Computed values

## tetragonal RuNi2Nb2Ti in I4/mmm, #139
PET-OMat-S (machine-learned potential) results
θ_D from elastic constants: 353.9 K

## trigonal Sr3OS2 in P-3m1, #164
TM results
volume per atom: 23.6 A^3/atom

## hexagonal AlTi4C2S in P-6m2, #187
DFT (LDA) results
mean density of states in a window of roughly ±0.2 eV centred on E_F: 0.290 states/eV per atom

## cubic SnCdNaK in F-43m, #216
DFT (PBEsol) results
remark: without LO-TO splitting
maximum zone-center phonon frequency (no LO-TO splitting): 163 cm-1